Calculated properties

Compound; Space group; Functional; Wavelength of the reflectance dip [nm]; Reflectivity at the bottom of the spectral dip [%]
Fe3Ir; Fm-3m, cubic; r2SCAN; 430; 47